When Rb2MnTiCl6 in C2/m, #12 (transition: Néel) is calculated with r²SCAN linear response, mean field, the mean-field Néel temperature by linear response is 426 K. When KMnAs in P4/nmm, #129 (transition: Néel) is calculated with r²SCAN linear response, mean field, the mean-field Néel temperature by linear response is 1054 K. We ran r²SCAN linear response, mean field on CuMgO2 in Pmma and found that its mean-field Néel temperature by linear response is 410 K. We ran r²SCAN linear response, mean field on Cs2CoFe2O6 in I-42d, #122 and found that its mean-field Néel temperature by linear response is 2152 K. When Li2WTcO6 in R3, #146 (transition: Néel) is calculated with r²SCAN linear response, mean field, the mean-field Néel temperature by linear response is 134 K. We ran r²SCAN+U linear response on Rb2NiPdF6 in P4/mmm, #123 (transition: Néel) and found that its mean-field Néel temperature by linear response is 636 K, its Curie-Weiss temperature by linear response is -578 K, its magnon bandwidth by linear response is 237 meV and its magnon speed by linear response is 63.5 km/s. We ran r²SCAN linear response on CuFeSeS in Cmm2, #35 (transition: Néel) and found that its mean-field Néel temperature by linear response is 1852 K, its Curie-Weiss temperature by linear response is -2161 K, its magnon bandwidth by linear response is 232 meV and its magnon speed by linear response is 92.6 km/s. We ran r²SCAN linear response on Cs2TcI5 in P4/mmm, #123 (transition: Néel) and found that its mean-field Néel temperature by linear response is 365 K, its Curie-Weiss temperature by linear response is -332 K, its magnon bandwidth by linear response is 54 meV and its magnon speed by linear response is 46.5 km/s.